GGA-PBEsol gives the band of the symmetric Co-C stretch of CH bonded to two C and Co (one mode per cell) at the reacting site after the step CoCp(CO)2 → Co(C5H5)(CO)* + CO* on bare (111)-oriented Ir (1.0 nm² cell) (remark: such values missed their lab check in r2SCAN+rVV10; the product may have lower forms) a harmonic wavenumber of 440 cm-1.
rev-vdW-DF2//r2SCAN+rVV10 gives the etch reaction MgO(s) + 2 HCl(g) + 2 PEt3(g) → MgCl2(PEt3)2(g) + H2O(g) of bulk MgO crystal (space group Fm-3m) (remark: only r2SCAN+rVV10 has a lab check's verdict) an overall reaction energy per atom removed of -0.84 eV.
LAK on r2SCAN geometries gives an O atom (bonded to 2 In, 1 Ga and 1 Zn; 3.50 Å from the defect) at interstitial H (charge +1; as a hydroxyl; nearest metals Ga at 2.4 Å, In at 2.6 Å, Ga at 2.6 Å, In at 2.9 Å and In at 2.9 Å) in a-InGaZnO (In:Ga:Zn = 3:1:1) (remark: such values missed their lab check; a learned potential made the glass) a quadrupole coupling C_Q of ¹⁷O of 3.00 MHz.
GGA-PBEsol predicts that wurtzite AlN alloyed with Be and Si at 4.17% and 4.17% of the cation sites, respectively (stress-free, one quasi-random Al44Be2Si2N48 cell, uniform polarization reversal through the layered hexagonal structure) (remark: the same calculation in r2SCAN+rVV10 missed its lab check; real films switch at far lower fields) has an intrinsic coercive field from the path's steepest slope (forward) of 28.4 MV/cm and an intrinsic coercive field from the path's steepest slope (backward) of 28.8 MV/cm.
r2SCAN+rVV10 gives the reaction Ge-Se + HF → Ge-F + H-Se of one molecule with one Ge-Se bond in a-GeSe2 (at one 2.41 Å bond picked as typical, with the attacked Ge bonded to 4 Se, and the leaving Se to 2 Ge at an angle of 103° to the bond, at the transition state) (remark: a learned potential made the glass; a higher saddle may lie on the way) a distance from the attacked Ge to the leaving Se of 2.89 Å, a distance from the attacked Ge to the molecule's F of 1.89 Å, a distance from the molecule's F to the transferred H of 2.72 Å and a distance from the leaving Se to the transferred H of 1.48 Å.
r2SCAN meta-GGA gives Na_Zn at an (a+c)-type threading mixed dislocation in ZnO (space group P6_3mc, #186) (Burgers vector 1/3⟨11-23⟩, line along [0001], glide plane (1-100), lowest core structure found, one defect per 10.4 Å of line) a distance from Na to its nearest atom (at the core, charge -1) of 2.23 Å, a Löwdin charge of Na (at the core, charge -1) of 0.68 e, a distance of its best site from the core's centre (charge -1) of 4.8 Å and an excess Voronoi volume of its best site in the clean core (charge -1) of 3.8 %.
r2SCAN+rVV10 predicts that a free-standing (001) film of 6 cation layers cut from antipolar orthorhombic (Pbca) ZrO2 (indexed on a 10.1 × 5.3 × 5.1 Å cell, with 2 HF taken up on each face per 53 Å² cell) (remark: not checked against measurements) has a mean cation Bader charge in cation layer 1 (counted from the surface, mean of both faces) of 2.68 e, a mean cation Bader charge in cation layer 2 (counted from the surface, mean of both faces) of 2.68 e and a mean cation Bader charge in cation layer 3 (counted from the surface, mean of both faces) of 2.68 e.
PW6B95-D3(BJ)//ωB97X-D3(BJ) gives the gas-phase ligand exchange SnCl2 + Al(C2H5)3 → Sn(C2H5)Cl + Al(C2H5)2Cl (remark: not checked against measurements) a reaction enthalpy at 298 K of -18.4 kJ/mol.
HSE06+D3(BJ)//r2SCAN+rVV10 gives Ta_6 cluster on uncovered β-Si3N4(0001) (lowest form found, unreacted with the surface) (remark: the same calculation in r2SCAN+rVV10 missed its lab check; the intact adatom is only metastable; rests on an intact structure that is metastable against reacting with the surface; the surface is metastable, as it has a lower form; the flat form isn't level) a binding energy per atom against isolated adatoms (positive if bound) of -0.93 eV.
r2SCAN meta-GGA predicts that the (Ta_Hf–H_i) defect complex in HfZrO4 (space group Pc, #7) (polar orthorhombic phase, Hf and Zr in alternate (001) planes, charge -2) (remark: such values missed their lab check) has an initial-state O 1s binding-energy shift from the perfect crystal (one atom 1.9 Å from the defect's centre, the lower in value of 2 sorts there) of -0.04 eV, an initial-state O 1s binding-energy shift from the perfect crystal (one atom 1.9 Å from the defect's centre, the higher in value of 2 sorts there) of 0.02 eV, an initial-state O 1s binding-energy shift from the perfect crystal (one atom 2.0 Å from the defect's centre) of -0.26 eV, an initial-state O 1s binding-energy shift from the perfect crystal (one atom 2.8 Å from the defect's centre, the lower in value of 2 sorts there) of -0.41 eV, an initial-state O 1s binding-energy shift from the perfect crystal (one atom 2.8 Å from the defect's centre, the higher in value of 2 sorts there) of -0.12 eV and an initial-state O 1s binding-energy shift from the perfect crystal (one atom 3.0 Å from the defect's centre, the lower in value of 2 sorts there) of -0.37 eV.
r2SCAN meta-GGA predicts that an In atom (bonded to 6 O; to 5 O without the defect; 2.95 Å from the defect) at an O vacancy (charge +2; the missing O was bonded to 3 In; nearest metals In at 1.9 Å, In at 2.2 Å, In at 2.5 Å, In at 3.0 Å and In at 3.2 Å) in amorphous In-Zn oxide (In:Zn = 2:1) (remark: not checked against measurements; a learned potential made the glass; without the cell's charged background, about 0.2 eV higher per unit of positive charge; with the core hole its sign may differ) has an initial-state In 1s binding-energy shift (relative to its element's mean in the defect-free film) of -0.07 eV and an initial-state In 1s binding-energy shift (relative to the same atom without the defect) of -0.10 eV.
DD-PBE0 on HSE06 geometries gives the (Si_La–Y_La) defect complex in hexagonal La2O3 (space group P-3m1, #164) (charge 0, spin 1/2, about Cs symmetry, nucleus: La with 7 O at 2.37 to 2.83 Å, 5.2 Å from the atom with the most spin) (remark: this charge is never the stable one) a net spin on the atom (in its Voronoi cell) of 0.052 electrons.
HSE06 hybrid DFT gives an ordinary Ge–Ge bond in the vicinity of the interface of nitrided GeO2 with (001) germanium (0.1 Å into the amorphous GeO2 from interface 2, at a site bonded to 3 Ge + 1 O) (remark: one site in one model; shallow levels aren't counted) a stable charge across the gap of Ge of 0.00 e.
rev-vdW-DF2 gives RhCl(PF3)2(ads) → RhCl(PF3)(ads) + PF3(ads) on Zn-covered Rh(111), initial Zn coverage 15.9 atoms nm⁻² (1.57 nm² cell) (remark: this method missed its lab check on clean surfaces' barriers; it may split as it lands; no saddle was found on the path) an energy of the proposed path's top above the adsorbed reactant of 1.28 eV.
HISS predicts that a regular Al-O bond near the interface of Al2O3 on As-terminated In0.5Ga0.5As(001) (1.0 Å into the amorphous Al2O3 from interface 1, the upper As-terminated (001) face of In0.5Ga0.5As against Al2O3, total charge 0, reaction: Al-O + NH3 → Al-NH2 + H-O) (remark: one path at one site in one model; the bonds that change differ from those named; an end point may not be fully relaxed; the products have a lower arrangement; not checked against measurements) has a reverse barrier of 0.36 eV and a reaction energy (final less initial state) of 2.64 eV.
HSE06 hybrid DFT predicts that Al_Ge in hexagonal GeO2 (charge 0, spin 1/2, about C1 symmetry, nucleus: Ge with 4 O at 1.72 to 1.82 Å, 1.82 Å from the atom with the most spin) (remark: HSE06, which gave the structure, may spread the hole too far) has a quadrupole coupling eQVzz/h of ⁷³Ge of -38.4 MHz, a field-gradient asymmetry η of 0.34, a net spin on the atom (in its Voronoi cell) of -0.008 electrons, a net s spin on the atom (in its PAW sphere) of -0.005 electrons, a net p spin on the atom (in its PAW sphere) of -0.013 electrons and a net d spin on the atom (in its PAW sphere) of 0.003 electrons.
r2SCAN meta-GGA gives an O atom (bonded to 3 Ga; 1.93 Å from the defect) at an O vacancy (charge 0; the missing O was bonded to 2 In and 2 Ga; nearest metals Ga at 1.0 Å, Ga at 2.2 Å, In at 2.2 Å, In at 2.8 Å and Ga at 3.2 Å) in non-crystalline In-Ga oxide of metal composition In:Ga = 1:5 (remark: such values missed their lab check; a learned potential made the glass) a quadrupole coupling C_Q of ¹⁷O of 5.77 MHz and a field-gradient asymmetry η of 0.41.
rev-vdW-DF2 gives MoI4 on Si-terminated Mo3Si(110) with 17.7 preadsorbed Si atoms per nm² (1.35 nm² cell) (remark: this method missed its lab check on clean surfaces; the surface itself rearranges; it may split as it lands; the search may have missed a lower arrangement of the layer) a change in adsorption energy from the clean surface (positive if weaker) of 0.66 eV.
harmonic transition-state theory on RPBE//rev-vdW-DF2 predicts that the reaction Ti(CH3)2(Cp)* → Ti(CH3)(Cp)* + CH3* on Si/Ti-terminated C54-TiSi2(131) (axes a < b < c) has a log10 of the forward rate constant in s⁻¹ (200 °C) of 12.5, a log10 of the forward rate constant in s⁻¹ (300 °C) of 12.6, a log10 of the forward rate constant in s⁻¹ (400 °C) of 12.6 and a log10 of the backward rate constant in s⁻¹ (300 °C, per site at unit coverages) of 7.2.
r2SCAN+rVV10 predicts that the short-circuited W(110)/Pca2_1-Hf0.5Zr0.5O2(001)/W(110) heterostructure (8 cation planes thick, ordered alloy, bcc W strained to fit the film, abrupt single-domain model, polarization counted from cubic fluorite, with Mo in place of the metal of the electrode's first plane at its top interface, polarized toward the top interface) (remark: not checked against measurements) has an out-of-plane polarization in the film's middle as a share of the bulk's of 100 %.
r2SCAN+rVV10//rev-vdW-DF2 predicts that the reaction WOCl4* → WOCl3* + Cl* on Si-terminated tetragonal WSi2(112) precovered with 12.1 O per nm² (1.24 nm² cell) (remark: the same calculation in rev-vdW-DF2 missed its lab check on clean surfaces' barriers; the barrier may be far too high, as the path may not begin at the reactant's lowest pose; the surface itself rearranges; the layer rearranges into a higher form than its reference, and a lower one may exist; may include a further rebuilding of the surface; a lower path, on which other bonds change too, may exist; it binds differently on the clean surface; the clean surface's value is doubtful) has an energy of the transition state less that on the clean surface, both relative to the gas of 1.90 eV.
ωB97M-V//r2SCAN+rVV10 predicts that the reaction Fe* + 3 HCOOH(g) → Fe vacancy holding 3 H + Fe(HCOO)3(g) at a top Fe atom (originally bonded to 5 O) on bare α-Fe2O3(01-12) (1.35 nm² cell) (remark: r2SCAN+rVV10 missed its lab check on which materials etch; the last uptake includes an O atom's return to its site) has an overall reaction energy per atom removed of -1.00 eV.
HSE06 hybrid DFT gives a vacancy of Al next to interstitial H in theta-Al2O3 (space group C2/m) (charge 0, spin 1, on the Al site with 4 O at a mean 1.77 Å, about C1 symmetry, nucleus: Al with 6 O at 1.81 to 1.97 Å, part of the defect, 3.53 Å from the atom with the most spin) a quadrupole coupling eQVzz/h of ²⁷Al of 5.67 MHz, a field-gradient asymmetry η of 0.61, a net spin on the atom (in its Voronoi cell) of -0.009 electrons, a net s spin on the atom (in its PAW sphere) of -0.003 electrons, a net p spin on the atom (in its PAW sphere) of -0.004 electrons and a net d spin on the atom (in its PAW sphere) of -0.002 electrons.
r2SCAN+rVV10 predicts that the reaction B(CH3)3(g) → B(CH3)2* + CH3* (dissociative adsorption) at the two atoms of one dimer (bare Si and bare Si) on otherwise H-covered 3C-SiC(001)-2×1 (1.52 nm² cell) has a length of the new B-Si bond in the product of 2.04 Å and a length of the new C-Si bond in the product of 1.89 Å.
HSE06 hybrid DFT predicts that a NH2-treated Ga dangling bond (N3 back-bonded) near the Si3N4/Al0.25Ga0.75N interface on the polar faces (0.6 Å into the Al0.25Ga0.75N from interface 1, the metal face, (0001), of Al0.25Ga0.75N against Si3N4) (remark: one site in one model; the defect moves or rebonds away from this site; the site was built around H, so may be tight; a lower structure may be missing; the passivant also bonds to other atoms; its depth differs with its charge; not checked against measurements) has a binding energy (positive if bound) relative to a free NH2 radical (Fermi level at the CBM of Al0.25Ga0.75N) of 3.28 eV.
harmonic transition-state theory on optB88-vdW//rev-vdW-DF2 predicts that the surface reaction COOH_ads → CO_ads + OH_ads on Ni2Al3(10-11), Al termination (remark: the same calculation in rev-vdW-DF2 missed its lab check on barriers) has a log10 of the forward rate constant in s⁻¹ (200 °C) of 6.9, a log10 of the forward rate constant in s⁻¹ (300 °C) of 8.0, a log10 of the forward rate constant in s⁻¹ (400 °C) of 8.7 and a log10 of the backward rate constant in s⁻¹ (300 °C, per site at unit coverages) of -1.9.
RPBE on r2SCAN geometries predicts that interstitial Na in amorphous W50Si20N30 (relaxed from the largest voids, mean over sites) (remark: the same calculation in r2SCAN missed its lab check; a learned potential made the glass; the glass settled further at some sites; single hops understate the barrier to diffusion) has a barrier of the easiest single hop of 1.92 eV and a solution energy at the easiest hop's saddle (against bulk Na) of 2.66 eV.
r2SCAN meta-GGA gives interstitial hydrogen near the interface between amorphous Y2O3 and the underlying amorphous SiO2 (3.9 Å into the amorphous SiO2 from interface 1, bonded to 1 O at charge +1, bonded to 1 Si at charge -1, Fermi level at the VBM of amorphous Y2O3, against H2 molecules) (remark: one site in one model; its depth differs with its charge; not checked against measurements) a formation energy (charge -1) of 3.80 eV.
DD-r2SCAN gives C on O's site next to Sn on Hf's site in monoclinic HfO2 (space group P21/c) (on the O site with 3 Hf neighbours at a mean 2.08 Å, net spin 1 μB at charge +3 and 0 μB at charge +2) (remark: it has rearranged away from the named sites; one charge is never the lowest (negative U); such values missed their lab check) a relaxation energy (charge +3, from the geometry of charge +2) of 1.25 eV, a Huang Rhys factor (charge +3, from the geometry of charge +2) of 31, an effective phonon energy (charge +3, along the +3/+2 configuration coordinate) of 35 meV, a relaxation energy (charge +2, from the geometry of charge +3) of 1.49 eV, a Huang Rhys factor (charge +2, from the geometry of charge +3) of 33 and an effective phonon energy (charge +2, along the +3/+2 configuration coordinate) of 41 meV.
GGA-PBEsol predicts that the band of the bend of OH bonded to Hf (2 modes per cell) at the reacting site before the step Hf-O-H* + Zr(NMe2)4 → Hf-O-Zr(NMe2)3* + HNMe2 (earlier: HfCl4 binds at O-H and loses Cl as HCl, then H2O replaces the grafted group's Cl with OH, releasing HCl (three times)) on α-cristobalite SiO2(101) with a single-silanol density of 4.9 nm⁻² (1.6 nm² cell) (remark: not checked against measurements; less sure, as it couples to atoms that were held; rough, from few k-points) has an infrared intensity (per cell, summed over both in-plane directions) of 600 km/mol.
r2SCAN with half a core hole predicts that an O atom (neighbours Ga at 1.84 Å (which has 4 O), Ga at 1.86 Å (4 O), Ga at 1.89 Å (5 O)) in amorphous Ga-Zn oxide (Ga:Zn = 2:1) (defect-free, quenched sample 3, 1 eV broadening, energy scale calibrated to ZnO's measured peak) (remark: such values missed their lab check; a learned potential made the glass) has an onset of the O K-edge absorption (where the cross-section reaches 0.25 Mb) of 533.47 eV, a centroid of the O K-edge absorption (over 528 to 548 eV) of 539.42 eV and a peak energy of the O K-edge absorption (the only peak) of 538.3 eV.
RPBE on r2SCAN geometries predicts that the recoil ejection of Br from the surface of HBr-modified Si(100) (6.8 HBr nm⁻² added to the bare p(2×2) buckled-dimer surface) (kick along the outward normal to the Br atom, which has 1 Br-Si bond to the surface and is outermost, 1.18 nm² cell at 0 K) (remark: the same calculation in r2SCAN missed its lab check on differences between elements' cohesive energies) has a frozen-atom removal energy (to take neutral Br far away with every atom frozen) of 3.42 eV.